DFT results

When a shorted capacitor of polar (Pca21) HfO2 (111) between Ru(0001) electrodes (6 cation planes thick, hcp Ru strained to fit the film, abrupt single-domain model, polarization counted from cubic fluorite, with 1/2 F added for each outermost cation at its top interface, polarized toward the top interface, planes counted from the interface that the polarization points away from) is calculated with r2SCAN+rVV10 (remark: not checked against measurements), the density of states at the Fermi level in cation plane 1 is 0.10 per eV per cation, the density of states at the Fermi level in cation plane 2 is 0.0050 per eV per cation, the density of states at the Fermi level in cation plane 3 is 0.00024 per eV per cation, the density of states at the Fermi level in cation plane 4 is 0.00011 per eV per cation, the density of states at the Fermi level in cation plane 5 is 0.0022 per eV per cation and the density of states at the Fermi level in cation plane 6 is 0.056 per eV per cation.